First-principles data

r²SCAN+rVV10 gives monoclinic TiRhTe4 [C2/m, monoclinic] an elastic modulus c11 of 33.5 GPa, an elastic modulus c12 of 19.0 GPa, an elastic modulus c13 of 16.6 GPa, an elastic modulus c22 of 88.2 GPa, an elastic modulus c23 of 18.4 GPa and an elastic modulus c33 of 73.3 GPa.
r²SCAN+rVV10 predicts that beta-As2Te3 [R-3m, rhombohedral] has an electron effective mass in the ab plane of 0.070 m_e and a me* along c of 0.13 m_e. In the lab, As2Te3 (C2/m) shows an electron mass of 0.36 m_e (300 K).
DFT (r2SCAN) gives rhombohedral GaAu6Sr2Si [R-3m, rhombohedral] a width of the hyperbolic region of 0.00 eV and a ⟨ε2^inter⟩ (800–2500 nm) of 33.
DFT (r2SCAN) gives orthorhombic ZnCaBaF6 [Imma, orthorhombic] an E_hull of 61 meV/atom, a cohesive energy of the solid of 4.84 eV per atom and a D_calc of 4.49 g/cm³.
DFT (r2SCAN) gives orthorhombic CuBiSrS3 [Pnma, orthorhombic] an elastic modulus c44 of 32.4 GPa, an elastic modulus c55 of 32.9 GPa and an elastic modulus c66 of 29.1 GPa.
DFT (r2SCAN) predicts that GdBiCu2O2S2 [P4mm] has an E_hull of 4 meV/atom, a cohesive energy of the solid of 4.70 eV per atom, a D_calc of 7.77 g/cm³ and a formation enthalpy with spin-orbit coupling of -1.432 eV per atom.
DFT (r2SCAN) gives CaScSe2 [R-3m] a shortest Sc–Se bond length of 2.77 Å and a shortest Ca–Se bond length of 2.91 Å.
DFT (r2SCAN) predicts that orthorhombic TlVO9S2 [P212121, orthorhombic] has an electron density-of-states effective mass of 7.1 m_e, a 300 K effective density of conduction-band states NC of 4.7e+20 cm^-3, an energy separation between the two lowest conduction bands of 0.00 eV, a hole effective mass of 4.3 m_e, a mh* (DOS) of 8.3 m_e and an effective DOS Nv (T = 300 K) of 6e+20 cm^-3.